ScVP2O8 (C2/m), neutral O-site vacancy (v_O) (site 2 of 3), pure-element reservoirs, 36-atom supercell; hybrid DFT (HSE06) (remark: doubtful: it includes the strain energy of another functional's geometry); formation energy E_f: 4.53 eV